Calculated properties

Formula, System, Method, Remark, Bond length of the newly formed Cl–Zn bond in the product state [Å]
"(101̄0) surface of fluorinated wurtzite-type ZnO, 11.9 F atoms/nm²", "ligand transfer F* + SiCl3(CH3) → Cl* + SiFCl2(CH3), which hands Cl to a top Zn atom (originally bonded to 4 F and 1 O), cell area 1.34 nm²", r²SCAN+rVV10, "the surface is metastable, as it has a lower form", 2.29